First-principles data

Calculations on CaCdAlSiAs (space group P3m1, #156) with r2SCAN yield a calculated band gap of 0.46 eV.